Calculated properties

## In₇AlAs₃Sb₅ (#156), neutral Sbᵢ, 48-atom cell
HSE06 results
calculated gap between the highest occupied and lowest unoccupied levels: 0.000 eV

## BeCu₂SiTe₄ (#121), Se_Te, 1 in 16
N12 results
calculated gap between the highest occupied and lowest unoccupied levels: 0.133 eV

## TaTe₄ (#15), Mn_Ta, 1 in 6
r2SCAN results
calculated gap between the highest occupied and lowest unoccupied levels: 0.000 eV

## LaGaSbBi (#20)
optB88-vdW results
calculated gap between the highest occupied and lowest unoccupied levels: 0.000 eV

## HCuOF (#14), Zn_Cu, 1 in 8
vdW-DF-C09 results
calculated gap between the highest occupied and lowest unoccupied levels: 0.303 eV

## CaV2O6 (C2/m), Cr substituting for V, 8.33% Cr
HISS results
calculated gap between the highest occupied and lowest unoccupied levels: 4.211 eV
net μ_spin per cell: 1 μB
largest local magnetic moment (spin contribution): 0.919 μB

## YVN₂ (#194), neutral Vac_Y, 32-atom cell
MS1 results
calculated gap between the highest occupied and lowest unoccupied levels: 0.000 eV

## La₄Zn₃Bi₈ (#42), neutral V_Bi (site 2 of 3), 30-atom cell
HSE06 results
calculated gap between the highest occupied and lowest unoccupied levels: 0.000 eV